Computed values

ZnAu2O4 in I41/amd (at 600 K) was studied in DFT (r2SCAN), where its phonon frequency at which cumulative κ_lat reaches 50% of the total equals 59 cm^-1 and its phonon frequency at which cumulative κ_lat reaches 90% of the total equals 177 cm^-1. Within DFT (r2SCAN), SrSi2O5 in Cmce (at 300 K) is found to have a phonon frequency at which cumulative κ_lat reaches 50% of the total of 89 cm^-1 and a phonon frequency at which cumulative κ_lat reaches 90% of the total of 354 cm^-1. Within DFT (r2SCAN), KLi4NbO5 in P-1 (at 600 K) is found to have a phonon frequency at which cumulative κ_lat reaches 50% of the total of 67 cm^-1 and a phonon frequency at which cumulative κ_lat reaches 90% of the total of 341 cm^-1. Sr2FeGaO5 in Cmc2_1 (at 300 K) was studied in r2SCAN+U, where its phonon frequency at which cumulative κ_lat reaches 50% of the total equals 57 cm^-1 and its phonon frequency at which cumulative κ_lat reaches 90% of the total equals 200 cm^-1. V2O5 in C2/m (at 600 K) was studied in r2SCAN+rVV10, where its phonon frequency at which cumulative κ_lat reaches 50% of the total equals 90 cm^-1 and its phonon frequency at which cumulative κ_lat reaches 90% of the total equals 597 cm^-1. Within DFT (r2SCAN), Ca2LaAgF8 in I4/mmm (at 300 K) is found to have a phonon frequency at which cumulative κ_lat reaches 50% of the total of 50 cm^-1 and a phonon frequency at which cumulative κ_lat reaches 90% of the total of 215 cm^-1. LiCo(SO4)F in P-1 (at 300 K) was studied in r2SCAN+U, where its phonon frequency at which cumulative κ_lat reaches 50% of the total equals 59 cm^-1 and its phonon frequency at which cumulative κ_lat reaches 90% of the total equals 180 cm^-1. TlMnCl3 in Pnma (at 300 K) was studied in r2SCAN+U+rVV10, where its phonon frequency at which cumulative κ_lat reaches 50% of the total equals 25 cm^-1 and its phonon frequency at which cumulative κ_lat reaches 90% of the total equals 133 cm^-1.